PBEsol, quasi-harmonic to first order predicts that BePd6Er2 [Fm-3m] has an αL (directional mean, 300 K, PBEsol) of 11.2 10⁻⁶/K, a mean linear CTE (300–1000 K, PBEsol) of 11.9 10⁻⁶/K, a thermodynamic Gruneisen parameter γth from PBEsol at T = 300 K of 2.04 and a thermal pressure coefficient αK_T at 300 K (PBEsol) of 4.98 MPa/K.

PBEsol, quasi-harmonic to first order predicts that Ru4AcP12 [Im-3] has an αL (directional mean, 300 K, PBEsol) of 6.2 10⁻⁶/K, a mean linear CTE (300–1000 K, PBEsol) of 7.1 10⁻⁶/K, a thermodynamic Gruneisen parameter γth from PBEsol at T = 300 K of 1.41 and a thermal pressure coefficient αK_T at 300 K (PBEsol) of 3.22 MPa/K.

PBEsol, quasi-harmonic to first order gives AlZnIr2 [Fm-3m] an αL (directional mean, 300 K, PBEsol) of 8.2 10⁻⁶/K, a mean linear CTE (300–1000 K, PBEsol) of 8.7 10⁻⁶/K, a thermodynamic Gruneisen parameter γth from PBEsol at T = 300 K of 2.06 and a thermal pressure coefficient αK_T at 300 K (PBEsol) of 5.89 MPa/K.

PBEsol, quasi-harmonic to first order predicts that InPtPa [F-43m] has an αL (directional mean, 300 K, PBEsol) of 8.3 10⁻⁶/K, a mean linear CTE (300–1000 K, PBEsol) of 8.7 10⁻⁶/K, a thermodynamic Gruneisen parameter γth from PBEsol at T = 300 K of 1.84 and a thermal pressure coefficient αK_T at 300 K (PBEsol) of 3.18 MPa/K.